Simulation summary

tetragonal Sr4SbAsO [I4mm, No. 107]
functional: r2SCAN+rVV10 with HSE06 band edges
p type limit above valence band: -0.35 eV
n type limit below conduction band: -0.57 eV

zinc-blende indium nitride
functional: r2SCAN with HSE06 band edges
p type limit above valence band: 0.08 eV
n type limit below conduction band: -3.11 eV